| compound | space group | system | theory | calculated bandgap [eV] |
|---|---|---|---|---|
| Al1 Ga1 N4 Si1 Zn1 | Pc | start: r²SCAN | GW (G₀W₀@r2SCAN) | 5.15 |
| Ge2 Li4 S4 Te3 Zn1 | C2 | - | r2SCAN+rVV10 | 2.15 |